Calculated properties

At the r2SCAN meta-GGA level, tetragonal VRuIrZn in P4/nmm, no. 129 shows a density of 12.73 g/cm³, an energy above competing phases of -44 meV/atom, a cohesive energy of 5.34 eV/atom and a states at Fermi level of 0.13 per eV per atom.

At the r2SCAN+rVV10 level, AsTeI in P3m1 shows an energy of formation of -0.12 eV per atom.

At the r2SCAN+D4 level, monoclinic SbICl₈ in Cm, no. 8 shows an energy of formation of -0.65 eV per atom.

At the r2SCAN+rVV10 level, Li3FeN2 in Ibam shows a density of 3.19 g/cm³, an energy above competing phases of -87 meV/atom and a cohesive energy of 3.82 eV/atom.

According to r2SCAN meta-GGA, hexagonal LiZnAs in P6₃mc, no. 186 has an energy of formation of -0.61 eV per atom.

According to r2SCAN meta-GGA, Sc5Ru3 in P63/mcm has an energy of formation of -0.45 eV per atom.

According to r2SCAN meta-GGA, hexagonal PdZn₂ in P6₂22, no. 180 has a computed band gap of 0.00 eV.

In the lab, TlBr (cubic, Pm-3m) shows a band gap of 2.68 eV (298 K). At the HSE06 hybrid DFT level, orthorhombic TlBr in P2₁2₁2₁, no. 19 shows a computed band gap of 3.04 eV.

According to r2SCAN meta-GGA, trigonal HfMnSb₂ in P-3m1, no. 164 has a spin polarisation of a current along its best direction of 0.0 %, a largest altermagnetic splitting of 0.00 eV and a mean altermagnetic splitting of 0.000 eV.

According to r2SCAN meta-GGA, rhombohedral LiBiF₆ in R-3, no. 148 has a mean voltage with Li down to 1.5 V of 3.84 V, a capacity for Li down to 1.5 V of 406 mAh/g and a change of volume with Li down to 1.5 V of 25 %.

At the PBEsol+DMFT at 600 K level, KSrRuO4 in P4/nmm (double counting: following, kelvin: 600) shows a magnetic ions' share of the states at the poorer edge of that gap of 0.0 %.

At the r2SCAN meta-GGA level, CrTi3N4 in Pm-3m shows an energy of formation of -1.65 eV per atom.

According to DFT (PBE), cubic ScHf₂ in Fd-3m, no. 227 has an energy of formation of 0.34 eV per atom.

According to DFT (PBE), cubic FeCo₃H in Pm-3m, no. 221 has a density of 8.39 g/cm³, an energy above competing phases of 49 meV/atom, a cohesive energy of 4.43 eV/atom and a states at Fermi level of 1.00 per eV per atom.

At the DFT (PBEsol) level, LuRuCdH6 in R3m shows a net moment of 0.00 μB per atom.

At the DFT (PBE) level, cubic LiTi₂Al in Fm-3m, no. 225 shows a net moment of 0.00 μB per atom.

At the r2SCAN meta-GGA level, Lu2CO in R-3m shows a density of 11.17 g/cm³, a cohesive energy of 6.75 eV/atom and a states at Fermi level of 0.034 per eV per atom.

According to PBE+U, trigonal KCoIO₆ in P312, no. 149 has an electronic permittivity of 4.59, a lowest optical vibration at Γ of 95 cm⁻¹ and a highest vibration at Γ, with the longitudinal shift of 683 cm⁻¹.

At the r2SCAN meta-GGA level, MS2-LiB in P6₃/mmc, no. 194 shows a net moment of 0.00 μB per atom.

According to r2SCAN meta-GGA, orthorhombic ScPt₂Al in Pnma, no. 62 has an energy of formation of -1.20 eV per atom.

According to r2SCAN+U, Zn2FeO3 in Cmc21 has a density of 5.37 g/cm³ and an energy above competing phases of 35 meV/atom.

According to HSE06 hybrid DFT, rhombohedral Li₂BaMg₂Si₂ in R-3m, no. 166 has a computed band gap of 0.00 eV.

According to r2SCAN meta-GGA, tetragonal W₃ReSi₈ in P4/mmm, no. 123 has a net moment of 0.00 μB per atom.

At the DFT (PBE) level, tetragonal Mn₃Pt₄Ga in P4/mmm, no. 123 shows a net moment of 0.00 μB per atom.